DFT results

formula; space group; method; assured electron DOS mass mde calculated with the HSE06 hybrid functional [m₀]
GePH; P3m1; a calculation of masses (PBEsol's bands fitted to HSE06's, with spin-orbit coupling); 1.18